Simulation summary

film of Er$_3$Si$_5$ on InGaP$_2$(001) / r2SCAN with HSE06 band edges (remark: this method failed a lab check: a barrier's change between two contacts on one III–V crystal; this method failed a lab check: a barrier's change between two nitrides or other such compounds on Si or Ge; 4f levels left out) / n-type barrier height 0.427 eV / p-type barrier height 1.31 eV
film of Sm on AlSb(110) / r2SCAN with HSE06 band edges (remark: this method failed a lab check: a barrier's change between two contacts on one III–V crystal; this method failed a lab check: a barrier's change between two nitrides or other such compounds on Si or Ge; 4f levels left out) / n-type barrier height 1.00 eV / p-type barrier height 0.570 eV
monolayer InSe in contact with RuO$_2$(110) / r2SCAN+rVV10 with HSE06 band edges (remark: this method failed a lab check: a barrier's change between two contacts, against spectra) / n-type barrier height 1.14 eV / p-type barrier height 1.27 eV
tetragonal BaSrTi$_2$O$_6$(100) [perovskite (110)] with a rhombohedral B$_{13}$C$_2$(01-12) overlayer / r2SCAN+rVV10 with HSE06 band edges (remark: this method failed a lab check: a barrier's change between two metals on one substrate) / n-type barrier height 0.0722 eV / p-type barrier height 3.23 eV
orthorhombic BiCuS$_2$(001) with a cubic Al(111) overlayer, fit 2 / r2SCAN+rVV10 with HSE06 band edges (remark: this method failed a lab check: a barrier's change between two metals on one substrate) / n-type barrier height 0.0416 eV / p-type barrier height 1.16 eV
hexagonal MoS$_2$(0001) with a cubic NbN(100) overlayer / r2SCAN+rVV10 with HSE06 band edges (remark: this method failed a lab check: a barrier's change between two metals on one substrate) / n-type barrier height 0.345 eV / p-type barrier height 1.10 eV
Fm-3m DyH2(111) on I-42d AgGaTe2(101) / r2SCAN+rVV10 with HSE06 band edges (remark: this method failed a lab check: a barrier's change between two metals on one substrate; 4f levels left out) / n-type barrier height 0.143 eV / p-type barrier height 0.915 eV
film of Tb on AlP(001) / r2SCAN with HSE06 band edges (remark: this method failed a lab check: a barrier's change between two contacts on one III–V crystal; this method failed a lab check: a barrier's change between two nitrides or other such compounds on Si or Ge; 4f levels left out) / n-type barrier height 0.176 eV / p-type barrier height 2.08 eV